Simulation summary

When V_Pt in Rb2PtCl6 (rubidium chloroplatinate) (Fm-3m) is calculated with r2SCAN+rVV10 with HSE06 band edges, the (2+/+) double donor level above the valence band is 0.51 eV, the (2+/+) double donor level below the conduction band is 2.64 eV, the (+/0) donor level above the valence band is 0.89 eV, the (+/0) donor level below the conduction band is 2.26 eV, the (0/-) acceptor level above the valence band is 2.14 eV and the (0/-) acceptor level below the conduction band is 1.02 eV.

We ran r2SCAN+rVV10 with HSE06 band edges on Se on As's site in GeSi2As3 (C2/m) (site 4i at 0.04 0 0.33) and found that its (+/0) donor level above the valence band is 1.01 eV, its (+/0) donor level below the conduction band is 0.24 eV, its (0/-) acceptor level above the valence band is 1.13 eV and its (0/-) acceptor level below the conduction band is 0.12 eV.

When the (110) surface plane of W5Ge3 (I4/mcm) (2 Ge termination above W2Ge and, on the other side, W2Ge termination above 2 W) is calculated with DFT (r2SCAN), the average surface energy is 1.67 J/m^2 and the mean tensile surface stress averaged over in-plane directions is 3.9 N/m.

We ran r2SCAN+rVV10 on Mn2TeSe3 (Pm) and found that its exfoliation energy normalised by in-plane area is 22.7 meV/Å², its exfoliation energy is 88 meV/atom, its monolayer DOS at E_F is 0.33 per eV per atom, its vacuum level shift ΔE_vac across the layer is 0.44 eV and its single-layer total magnetization is 6.04 μB per formula unit.

When the (100) surface plane of FeTi2O2(PO4)2 (P2_1/c) (half a layer of Fe termination above O) is calculated with r2SCAN+U, the average surface stress (f_xx + f_yy)/2 (positive in tension) is 0.9 N/m.

When V_Si (q = 0) in Sr3SiO5 (strontium oxyorthosilicate) (P4/ncc) (Si-rich) is calculated with DFT (r2SCAN), the energy of formation is 12.8 eV.

We ran hybrid DFT (HSE06) on the (001) surface plane of Sr2NdBiO6 (P2_1/c) (2 O termination above NdBi, from the bulk band edges) (remark: 4f levels left out) and found that its ionization energy is 6.3 eV.

We ran r2SCAN with HSE06 band edges on Tb_Ca in CaBi2HfO6 (R3) (at the defect's most favorable μ limit) and found that its formation energy with the Fermi level at midgap is 0.07 eV.